Calculated properties

According to mTASK, Nb2FeZn (space group No. 65) has a density of states within about 0.4 eV of the Fermi level of 0.774 states/eV per atom.